Li2IrSi3 in P63/mmc, (10-10) surface, 8.6 Å film; DFT (r2SCAN); E_surf: 1.02 J/m^2
V5Ga3(100) surface in I-4m2, tetragonal, 5.5 Å thick film; r²SCAN+SOC (remark: doubtful: it includes the strain energy of another functional's geometry); E_surf: 2.39 J/m^2
BaCu4As2(10-10) surface in R-3m, rhombohedral, 3.6 Å thick film; hybrid DFT (HSE06) (remark: doubtful: it includes the strain energy of another functional's geometry); E_surf: 0.91 J/m^2
rubidium hydrogen sulfide (RbHS) in P21/m, monoclinic, (010) surface plane, 20.2 Å thick film; hybrid DFT (HSE06); E_surf: 0.18 J/m^2